Computed values

With PBE0-D3(BJ), we obtain for the gas-phase reaction BiMe2(iPr) → BiMe2 + iPr a Bi-C distance to the leaving ligand in the reactant of 2.274 Å, a total Wiberg-Mayer bond order to the leaving ligand of 0.90, a relaxed force constant of the bond that breaks of 167 N/m, a Bader charge on the leaving ligand in the reactant of -0.28 e and an electronic dissociation energy to unrelaxed fragments of 229 kJ/mol.
Calculations on the gas-phase reaction BiMe2Et → BiMe2 + Et with PBE0-D3(BJ) yield a Bi-C distance to the leaving ligand in the reactant of 2.262 Å, a total Wiberg-Mayer bond order to the leaving ligand of 0.93, a relaxed force constant of the bond that breaks of 174 N/m, a Bader charge on the leaving ligand in the reactant of -0.29 e and an electronic dissociation energy to unrelaxed fragments of 242 kJ/mol.